Computed values

HSE predicts that N on O's site next to P on Si's site in ZrSiO4 (I41/amd) (in its lowest form at each charge) (remark: the supercell may bias an open shell's anisotropy; not checked against measurements) has a sensitivity of the defect formation energy to biaxial tensile strain in the (001) plane, charge state +1, electron chemical potential at the VBM of -39 meV/%, a dE_f/dε for uniaxial stress ∥ [100] (ε > 0 in tension, q = +1, E_F = E_VBM, min. over orientations) of -33 meV/% and a formation energy change per unit tensile strain under [100] uniaxial stress, highest value over orientations, q = +1, E_F at the valence band maximum of -4 meV/%.

r²SCAN predicts that the Ca–Zr complex (Ca_Al–Zr_Al) in α-Al2O3 (No. 167) (energetically preferred configuration in each charge state) (remark: the supercell may bias an open shell's anisotropy; not checked against measurements) has a sensitivity of the defect formation energy to biaxial tensile strain in the (001) plane, charge state +1, electron chemical potential at the VBM of -591 meV/%, a dE_f/dε for uniaxial stress ∥ [100] (ε > 0 in tension, q = +1, E_F = E_VBM, min. over orientations) of -233 meV/% and a formation energy change per unit tensile strain under [100] uniaxial stress, highest value over orientations, q = +1, E_F at the valence band maximum of -192 meV/%.

r²SCAN gives the As–vacancy complex (As_Si–V_Si) in α-quartz SiO2 (No. 154) (energetically preferred configuration in each charge state) (remark: depends on the cell's size; the supercell may bias an open shell's anisotropy; not checked against measurements) a sensitivity of the defect formation energy to biaxial tensile strain in the (001) plane, charge state +1, electron chemical potential at the VBM of -76 meV/%, a dE_f/dε for uniaxial stress ∥ [100] (ε > 0 in tension, q = +1, E_F = E_VBM, min. over orientations) of -114 meV/% and a formation energy change per unit tensile strain under [100] uniaxial stress, highest value over orientations, q = +1, E_F at the valence band maximum of 15 meV/%.

r²SCAN gives the Mg–Y complex (Mg_Hf–Y_Hf) in polar orthorhombic HfO2 (No. 29) (energetically preferred configuration in each charge state) (remark: the supercell may bias an open shell's anisotropy; not checked against measurements) a slope of the defect formation energy versus biaxial strain in the (001) plane (tensile positive) for charge state 0 of -37 meV/% and a strain derivative of the defect formation energy under uniaxial tension along [100], charge state 0 of 92 meV/%.

DD-r2SCAN predicts that the Si–Si complex (Si_Hf–Si_Hf) in hafnon (HfSiO4) (energetically preferred configuration in each charge state) (remark: the supercell may bias an open shell's anisotropy; not checked against measurements) has a sensitivity of the defect formation energy to biaxial tensile strain in the (001) plane, charge state +1, electron chemical potential at the VBM of -102 meV/%, a dE_f/dε for uniaxial stress ∥ [100] (ε > 0 in tension, q = +1, E_F = E_VBM, min. over orientations) of -54 meV/% and a formation energy change per unit tensile strain under [100] uniaxial stress, highest value over orientations, q = +1, E_F at the valence band maximum of -43 meV/%.

DD-r2SCAN gives the Fe–Mg complex (Fe_Ga–Mg_Ga) in β-Ga2O3 (No. 12) (energetically preferred configuration in each charge state) (remark: the supercell may bias an open shell's anisotropy; not checked against measurements) a sensitivity of the defect formation energy to biaxial tensile strain in the (001) plane, charge state -1, electron chemical potential at the VBM of -94 meV/% and a dE_f/dε (uniaxial stress ∥ [100], tensile ε > 0, q = -1, E_F = E_VBM) of -25 meV/%.

HSE gives the Al–C complex (Al_Si–C_Si) in β-Si3N4 (energetically preferred configuration in each charge state) (remark: the pair may not be bound; the supercell may bias an open shell's anisotropy; not checked against measurements) a sensitivity of the defect formation energy to biaxial tensile strain in the (001) plane, charge state -2, electron chemical potential at the VBM of 132 meV/%, a dE_f/dε for uniaxial stress ∥ [100] (ε > 0 in tension, q = -2, E_F = E_VBM, min. over orientations) of 2 meV/% and a formation energy change per unit tensile strain under [100] uniaxial stress, highest value over orientations, q = -2, E_F at the valence band maximum of 80 meV/%.

HSE gives the Ca–Zr complex (Ca_Y–Zr_Y) in cubic Y2O3 (energetically preferred configuration in each charge state) (remark: the supercell may bias an open shell's anisotropy; not checked against measurements) a (dE_f/dε_∥)_min over orientations, (001) biaxial strain, tension positive, q = +1, E_F = E_VBM of 22 meV/%, a biaxial strain coefficient of the defect formation energy ((001) plane, tensile positive), highest value over all orientations, charge state +1, Fermi energy at the valence-band edge of 48 meV/%, a dE_f/dε for uniaxial stress ∥ [110] (ε > 0 in tension, q = +1, E_F = E_VBM, min. over orientations) of -4 meV/% and a formation energy change per unit tensile strain under [110] uniaxial stress, highest value over orientations, q = +1, E_F at the valence band maximum of 42 meV/%.

HSE predicts that the Ca–Ca complex (Ca_La–Ca_La) in rhombohedral LaAlO3 (No. 167) (energetically preferred configuration in each charge state) (remark: rough, as the host's stress is far from linear; the supercell may bias an open shell's anisotropy; not checked against measurements) has a sensitivity of the defect formation energy to biaxial tensile strain in the (001) plane, charge state -1, electron chemical potential at the VBM of 81 meV/%, a dE_f/dε for uniaxial stress ∥ [100] (ε > 0 in tension, q = -1, E_F = E_VBM, min. over orientations) of -37 meV/% and a formation energy change per unit tensile strain under [100] uniaxial stress, highest value over orientations, q = -1, E_F at the valence band maximum of 56 meV/%.

HSE predicts that Ga on Mg's site next to Ti on Mg's site in MgO (Fm-3m) (in its lowest form at each charge) (remark: the pair may not be bound; the supercell may bias an open shell's anisotropy; not checked against measurements) has a (dE_f/dε_∥)_min over orientations, (001) biaxial strain, tension positive, q = +2, E_F = E_VBM of -67 meV/%, a biaxial strain coefficient of the defect formation energy ((001) plane, tensile positive), highest value over all orientations, charge state +2, Fermi energy at the valence-band edge of -31 meV/%, a dE_f/dε for uniaxial stress ∥ [110] (ε > 0 in tension, q = +2, E_F = E_VBM, min. over orientations) of -35 meV/% and a formation energy change per unit tensile strain under [110] uniaxial stress, highest value over orientations, q = +2, E_F at the valence band maximum of -15 meV/%.

HSE predicts that the Na–Na complex (Na_Ca–Na_Ca) in α-CaF2 (energetically preferred configuration in each charge state) (remark: the supercell may bias an open shell's anisotropy; not checked against measurements) has a (dE_f/dε_∥)_min over orientations, (001) biaxial strain, tension positive, q = -1, E_F = E_VBM of -93 meV/%, a biaxial strain coefficient of the defect formation energy ((001) plane, tensile positive), highest value over all orientations, charge state -1, Fermi energy at the valence-band edge of -18 meV/%, a dE_f/dε for uniaxial stress ∥ [110] (ε > 0 in tension, q = -1, E_F = E_VBM, min. over orientations) of -26 meV/% and a formation energy change per unit tensile strain under [110] uniaxial stress, highest value over orientations, q = -1, E_F at the valence band maximum of -5 meV/%.

r²SCAN gives the Mg–vacancy complex (Mg_In–V_In) in cubic In2O3 (energetically preferred configuration in each charge state) (remark: the supercell may bias an open shell's anisotropy; not checked against measurements) a (dE_f/dε_∥)_min over orientations, (001) biaxial strain, tension positive, q = -1, E_F = E_VBM of -13 meV/%, a biaxial strain coefficient of the defect formation energy ((001) plane, tensile positive), highest value over all orientations, charge state -1, Fermi energy at the valence-band edge of 70 meV/%, a dE_f/dε for uniaxial stress ∥ [110] (ε > 0 in tension, q = -1, E_F = E_VBM, min. over orientations) of -39 meV/% and a formation energy change per unit tensile strain under [110] uniaxial stress, highest value over orientations, q = -1, E_F at the valence band maximum of 86 meV/%.

HSE predicts that the La–Ti complex (La_Hf–Ti_Hf) in hafnium zirconium oxide HfZrO4 (No. 7) (chemically ordered alloy, most stable configuration at every charge state) (remark: the pair may not be bound; the supercell may bias an open shell's anisotropy; not checked against measurements) has a sensitivity of the defect formation energy to biaxial tensile strain in the (001) plane, charge state -2, electron chemical potential at the VBM of -228 meV/% and a dE_f/dε (uniaxial stress ∥ [100], tensile ε > 0, q = -2, E_F = E_VBM) of -32 meV/%.